First-principles data

Formula & Space group & Method & Remark & Result \\
\hline
BaMgPb & P4/nmm, tetragonal & HSE06 & - & formation energy -0.61 eV/atom \\
K4ThSe4 & C2/m, monoclinic & mBEEF & - & calculated band gap 2.14 eV \\
Ca2HgO2I2 & C2/m, monoclinic & MACE-MPA-0+D3(BJ) (machine-learned potential) & without LO-TO splitting & highest Γ-point phonon frequency 513 cm-1 \\
W2CoIr & Pmma & PBEsol & - & density of states within about 0.4 eV of the Fermi energy 0.785 states/eV per atom \\
CdSnTe2 & P4/mmm, tetragonal & PBEsol & - & volume 28.9 Å³/atom \\
SiTe & C2, monoclinic & rVV10 & doubtful: the gap is so narrow that the bands may be crossed or inverted & calculated minimum direct band gap 0.374 eV \\
Nb2Ru5Al & Pmmm, orthorhombic & PBEsol & - & calculated band gap 0.00 eV \\
Mn3Co4 & I4/mmm, tetragonal & PBEsol & doubtful & net spin moment 1.90 μB per atom \\